DFT-PBEsol gives N diffusion along the Σ3 (112)[1-10] symmetric tilt grain boundary in bcc Ta (remark: the same calculation in r2SCAN missed its lab check) a segregation energy from the Ta lattice interior, most stable bulk site as reference (negative = stable segregation) of -0.42 eV.